First-principles data

| Crystal | Symmetry | System | Method | Remark | Substitution energy [eV] |
|---|---|---|---|---|---|
| rhombohedral antimony(III) telluride | R-3m, rhombohedral | mercury dopant on an antimony site, site fraction 1/14 | PET-OMat-S (machine-learned potential) | doubtful: it includes the strain energy of another functional's geometry | 0.27 |